Computed values

Q: What does r²SCAN-D4//PBE0-D3(BJ) give for the gas-phase reaction Mo(PF3)5 → Mo(PF3)4 + PF3 (remark: this method missed its lab check)?
A: The bond dissociation enthalpy at 298 K is 166.8 kJ/mol.

Task: estimate the ωB97M-V//PBE0-D3(BJ) result for the gas-phase reaction AlF3(NHMe2) → AlF3 + HNMe2 (remark: this method missed its lab check).
Answer: bond dissociation enthalpy at 298 K 187.5 kJ/mol, Gibbs energy of reaction at 298 K and 1 bar 140 kJ/mol, Gibbs energy of reaction at 500 K and 1 bar 107 kJ/mol and Gibbs energy of reaction at 700 K and 1 bar 75 kJ/mol

Q: What does ωB97M(2)//PBE0-D3(BJ) give for the gas-phase reaction BMe3(NH2Me) → BMe3 + MeNH2 (remark: this method missed its lab check)?
A: The bond dissociation enthalpy at 298 K is 77.6 kJ/mol.

Task: estimate the ωB97M(2)//PBE0-D3(BJ) result for the gas-phase reaction Se(SiH3)Cl → SeCl + SiH3.
Answer: bond dissociation enthalpy at 298 K 299.4 kJ/mol